Simulation summary

- reaction MoCp(CO)2(NO)* → Mo(cyclo[CCHCHCHCH])(CO)2(NO)* + H* on Mo(110) precovered with 9.1 CO per nm², surface cell area 1.75 nm²: rev-vdW-DF2 (remark: this method missed its lab check on clean surfaces' barriers; the barrier may be too high, as the path starts above the reactants' lowest state; the layer rearranges into a higher form than its reference, and a lower one may exist; any barrier to entering the layer is left out) Ea,app (from the gas-phase reactant) -2.30 eV
- the reaction Sc(Me-amd)Cp2* → Sc(Me-amd)(Cp)* + (Cp)* on Al/Sc-terminated Al3Sc(111) precovered with 2.0 (Cp) per nm², 2.03 nm² cell, Me-amd: N,N'-dimethylacetamidinate: harmonic transition-state theory on RPBE//rev-vdW-DF2 (remark: the path may rise further; any barrier to entering the layer is left out; only an estimate, as no saddle converged; may be too fast, as any rise to the separated fragments isn't counted) log10(reaction probability per collision from the gas) at 300 °C, site blocking by the layer ignored -23.2
- 4H-carborundum [P6_3mc], Sc_Si-H_i associate, 4H polytype, charge 0, on the Si site with 4 C at 1.88 to 1.89 Å, atom: Sc with 4 C at 2.10 to 2.16 Å, part of the defect: PBEsol ΔSCF on r²SCAN geometries (remark: such values missed their lab check, which had only other elements) Sc 2p binding energy minus that of scandium substituting for silicon in charge state -1 1.00 eV
- gas-phase dissociative ionization e⁻ + MnCp(CO)2(PF3) → MnCp(CO)2⁺ + PF3 + 2 e⁻: B2GP-PLYP-D3(BJ)//ωB97X-D3(BJ) (remark: not checked against measurements; the double hybrid and the other functionals disagree; a ground state's spin is unsure) thermochemical threshold at 0 K 10.32 eV
- amorphous SiO2 with 4.1 OH per nm², etch step (*O)2Si(OH)2 + HF(g) → (*O)2SiF(OH) + H2O(g) (HF replacing OH), at a site where one Si atom starts bonded to O at 1.60, O at 1.63, O at 1.64, O at 1.64 Å, 1.45 nm² cell: ωB97M-V//r²SCAN+rVV10 (remark: not checked against measurements; one patch of a glass that a learned potential made; one site of one small amorphous model; the surface is metastable, as it has a lower form) adsorption energy of the unreacted molecule (negative = exothermic) -0.70 eV
- reaction HfCpCl2* → HfCpCl* + Cl* on Hf/N-terminated HfN(100): rev-vdW-DF2 dTS(Hf-Cl), breaking bond 3.37 Å, magnitude of the imaginary vibrational wavenumber at the saddle point, slab kept rigid 65 cm^-1, net charge on the adsorbate at the saddle point (Bader partitioning) -0.74 e, ZPVE correction to the forward barrier height -0.01 eV
- isolated Cl atom on a free-standing pristine graphene sheet: RPBE-D3(0) on r²SCAN+rVV10 geometries (remark: r2SCAN+rVV10 missed the one such barrier measured; bonds of the sheet break open; the atom probably desorbs more easily than it passes; partly strain, at r2SCAN+rVV10's lattice constant) penetration barrier through the sheet from the landing site 12.85 eV
- zincite (zinc monoxide), Sn_Zn-H_i associate, N↑ − N↓ equivalent to 0 μB at q = +3 and 1 μB at q = +2, higher-lying local minimum at q = +3: r2SCAN (remark: one charge is never the lowest (negative U); the pair isn't bound at some charges; this method missed its lab check) charge-state transition level (3+/2+) referenced to the VBM 0.70 eV, charge-state transition level (3+/2+) under the CBM 0.56 eV
- HfO2 [Pca21], Si on Hf's site next to Ta on Hf's site, charge -2, spin 1/2, about C1 symmetry, nucleus: Hf with 7 O at 2.05 to 2.30 Å, 3.47 Å from the atom with the most spin: HSE06 (remark: the electron may be partly the host's own) net spin within the atom's Voronoi cell 0.002 electrons, d-orbital spin population in the atom's PAW sphere 0.001 electrons
- interstitial nitrogen just below the Al/Ni-terminated (110) surface of NiAl, N coverage 5.7 atoms/nm² (4 per cell), most weakly bound atom at its most stable subsurface site within 2.15 Å of the surface, the rest staying adsorbed: r²SCAN+rVV10 on rescaled rev-vdW-DF2 geometries (remark: the same calculation in rev-vdW-DF2 missed its lab check on pure metals) relative energy vs. surface N 0.44 eV
- the reaction Al(N(CH3)2)3* + CuCl* → Al(N(CH3)2)3Cl* + Cu* on Al/Cu-terminated θ-CuAl2(101): RPBE//rev-vdW-DF2 (remark: the surface itself rearranges) activation energy relative to the separately adsorbed reactants 1.26 eV
- hydrogen-passivated Si(100)-2×1 surface with one hydrogen atom on each dimer atom, etch step (*Si)2(*SiH)Si• + IF5(g) → (*Si)2(*SiH)SiF + IF4(g) (the dangling bond taking F from IF5), 1.18 nm² surface cell: HSE06-D3(BJ)//r²SCAN+rVV10 (remark: this method missed its lab check on barriers; other bonds change too; semilocal DFT tends to lower or remove radicals' barriers) Ea,rev (from adsorbed products) 3.14 eV, overall Ea (max. rise from any state to a later one, incl. desorption) 1.54 eV
- alpha-Al2O3 [R-3c], Au on Al's site, net spin 2 μB at charge 0 and 1 μB at charge -1: r2SCAN (remark: such barriers missed their lab check, and real ones can be far lower) nonradiative electron capture barrier in the Marcus approximation, charge state 0 before capture 1.46 eV, classical hole trapping barrier from configuration-coordinate potential energy curves, defect charge -1 before capture 0.83 eV, Marcus barrier height for hole trapping at the defect with charge -1 0.59 eV
- H2 adsorbed on Ru/Si-terminated CsCl-type RuSi(110) precovered with 14.4 Si per nm², 0.97 nm² cell: rev-vdW-DF2 Bader net charge Q_ads -0.01 e, ΔWF on adsorption 0.00 eV, harmonic ν_max of the adsorbate 4264 cm^-1
- gaseous YCl2(NMe2)⁻, doublet, anion of: dichloro(dimethylamido)yttrium: ωB97X-D3(BJ) distance from central Y to ligand Cl 2.529 Å, distance between Y and N 2.147 Å, Cl–Y–Cl angle 117 °, smallest Cl–Y–N bond angle 108 °, largest chlorine–yttrium–nitrogen bond angle 109 °
- lithium in place of an titanium atom in amorphous TiB2, averaged over sites: PBEsol on r²SCAN geometries (remark: not checked against measurements; a learned potential made the glass; sites were chosen for an easy hop of the host's atom) impurity–vacancy binding energy with a neighboring V_Ti (positive values mean attraction) 0.01 eV
- inward diffusion of F at the Rh(100) surface, the most weakly bound atom of an adsorbed layer of 10.4 F atoms/nm² (6 per cell), with the others left on the surface, from its most stable site on the surface to that up to 2.15 Å deep: r²SCAN+rVV10 + harmonic transition-state theory on rescaled rev-vdW-DF2 geometries and vibrations (remark: not checked against measurements; rough, as the saddle is mainly a motion of other atoms; the saddle leads to a state with another adatom moved) decadic logarithm of the 200 °C rate coefficient in s⁻¹ -14.7, decadic logarithm of the 300 °C rate coefficient in s⁻¹ -10.0, decadic logarithm of the 400 °C rate coefficient in s⁻¹ -6.7
- Si4O5N2-on-silicon system with (001) substrate orientation, O vacancy (charge 0; 4.7 Å into the amorphous Si4O5N2 from the interface; nearest its centre are Si at 1.4 Å, Si at 1.4 Å and O at 2.4 Å) in a stack: PBEsol on HSE06 geometries (remark: atoms' shifts narrowly missed their lab check; one small model of the interface) initial-state shift in the 1s binding energy of one oxygen atom caused by the defect centered 2.7 Å away 0.00 eV, initial-state shift in the 1s binding energy of one oxygen atom caused by the defect centered 2.8 Å away -0.11 eV, initial-state shift in the 1s binding energy of one oxygen atom caused by the defect centered 3.3 Å away 0.02 eV, initial-state shift in the 2p binding energy of one silicon atom caused by the defect centered 3.3 Å away 0.07 eV, initial-state shift in the 1s binding energy of one oxygen atom caused by the defect centered 3.7 Å away 0.02 eV, defect-induced initial-state Si 2p binding-energy shift for one atom 3.7 Å from the defect center (lower-valued of 2 site types at that distance) 0.02 eV
- hydrogen interstitial (H_i) in amorphous In-Sb oxide with In:Sb = 5:1, avg. of 5 sites, 1 In + 1 Sb around the O of the OH group: HSE06 (remark: a learned potential made the glass; not checked against measurements) lowest single-hop barrier, charge +1, proton hopping to another O 0.72 eV
- single Ga adatom on a WSe2 monolayer: r²SCAN+rVV10 nearest Se neighbor distance at the minimum-energy binding site 2.74 Å, vertical adatom height in the most favourable adsorption site, referenced to the clean surface's outermost atom 2.15 Å, Bader charge at the preferred adsorption site 0.41 e, absolute Hirshfeld spin moment of the adatom at its most stable site 0.30 Bohr magnetons
- decomposition of adsorbed Ta(CH3O)2(NH3) to adsorbed Ta(CH3O)2(NH2) and adsorbed H on the nitrogen-terminated (10-11) face of ε-TaN: harmonic transition-state theory on optB88-vdW//rev-vdW-DF2 (remark: the same calculation in rev-vdW-DF2 missed its lab check on barriers) lg(k_fwd/s⁻¹) at 200 °C 6.8, lg(k_fwd/s⁻¹) at 300 °C 7.8, lg(k_fwd/s⁻¹) at 400 °C 8.5, 300 °C reverse rate constant per site at unit coverages, log10(k/s⁻¹) -4.6
- the reaction SiH2I2* → SiHI2* + H* on Ni-terminated δ-Ni2Si(100) (axes b < a < c) precovered with 2.9 CH2CHCH2 per nm², 1.05 nm² cell: RPBE//rev-vdW-DF2 (remark: the layer rearranges into a higher form than its reference, and a lower one may exist; the top lies below the separated reactants or products) Ea of the reverse step, with the products adsorbed apart as the reference -0.06 eV, Ea,app (from the gas-phase reactant) 0.04 eV, transition-state energy relative to that on the clean surface, both referenced to the gas phase 1.46 eV
- vapor-phase conversion of IrH(PF3)3 into IrH(SiH3)2(PF3)3 via Si2H6 oxidative addition: transition-state theory with Eckart tunneling on PW6B95-D3(BJ)//ωB97X-D3(BJ) (remark: the same calculation in ωB97M-V missed its lab check on rates; overstated, as the saddle lies below the reactants; may be far slower at low pressure) decadic logarithm of the reaction rate constant in cm³ per molecule per second at 100 °C in the high-pressure limit -14.0, decadic logarithm of the reaction rate constant in cm³ per molecule per second at 200 °C in the high-pressure limit -14.3, decadic logarithm of the reaction rate constant in cm³ per molecule per second at 300 °C in the high-pressure limit -14.5, decadic logarithm of the reaction rate constant in cm³ per molecule per second at 400 °C in the high-pressure limit -14.6
- amorphous indium gallium zinc oxide with an atomic ratio of In:Ga:Zn = 1:3:6, O atom (bonded to 1 In and 3 Zn at 1.92 to 2.21 Å), defect-free, melt-quenched sample 5: LAK on r²SCAN geometries (remark: such values missed their lab check; a learned potential made the glass) C_Q(¹⁷O) 1.80 MHz